{"compound": "(001) AgBS2 surface", "space_group": "C2/c", "system": "d_slab = 4.6 Å", "method": "LDA", "ionization energy [eV]": 6.30}